Simulation summary

hexagonal NbWP₂Br₂ in P6̄m2, (0001) biaxial strain, ε = +0.8% | rev-vdW-DF2 | average DOS within approximately ±0.2 eV of the Fermi level: 0.728 states/eV per atom | total energy per atom referenced to zero strain: 0.953 meV/atom | average in-plane stress (σxx + σyy)/2 (tensile > 0): 1.110 GPa
monoclinic PdTiSi₂ in P2₁/m, sheared by +3.6% between the [001] and [010] axes | DFT-PBE | average DOS within approximately ±0.2 eV of the Fermi level: 0.330 states/eV per atom
trigonal Bi₂Mg₂Sr in P3̄m1, at the lattice parameters of CaMg₂Bi₂ | SevenNet-l3i5 (machine-learned potential) | shear modulus (VRH average): 15.06 GPa | isotropic Young's modulus in the Voigt–Reuss–Hill (VRH) scheme: 40.74 GPa | elastic modulus C11: 63.24 GPa | elastic modulus C12: 36.55 GPa | elastic modulus C13: 35.96 GPa | elastic modulus C33: 70.25 GPa
trigonal ordered Sb₂Se₀.₅S₀.₅ in P3̄m1, at the lattice parameters of Bi₄SeS | DFT (LDA) (remark: doubtful) | average DOS within approximately ±0.4 eV of the Fermi level: 0.461 states/eV per atom